| Formula | Space group | Case | Method | Remark | Result |
|---|---|---|---|---|---|
| Mg$_3$PdAl$_3$Ge$_2$ | P$\bar{6}$2m, No. 189 | - | PET-MAD-S 1.6 (machine-learned potential) | without LO-TO splitting | highest zone-center phonon frequency 331 cm-1 |
| ScAlWO6 | P312 | - | DFT-PBEsol | - | lowest optical phonon at the zone centre (negative if imaginary) 108.9 cm⁻¹; mean electronic relative permittivity 5.144; lattice thermal conductivity along the c axis at 300 K 6.181 W/(m K); long-wavelength refractive index (mean over directions) 2.268; birefringence (extraordinary less ordinary index) -0.084 |
| MgAl2O4 spinel | Fd-3m | -1% uniaxial strain along [110] | DFT-r2SCAN | - | energy relative to the unstrained cell 0.855 meV/atom; uniaxial stress, positive in tension -2.918 GPa |
| YGaO$_3$ | R$\bar{3}$c, No. 167 | in the LaGaO$_3$ lattice | DFT-HSE06 | - | calculated smallest direct gap 5.071 eV |